Computed values

According to PBEsol, Au at the Σ13 (431)[-111] symmetric tilt grain boundary in bcc Mo (one solute atom per 1.01 nm²) (remark: the same calculation in r2SCAN missed its lab check) has a minimum segregation energy over all sites, relative to a substitutional site in bulk Mo (negative if bound) of -0.72 eV.